Crystal  Space group  Theory  Calculated least direct gap [eV]  Density [g/cm³]  Energy above competing phases [meV/atom]
Lu3TaV7SiO24  P1, no. 1  HSE  2.59  5.92  123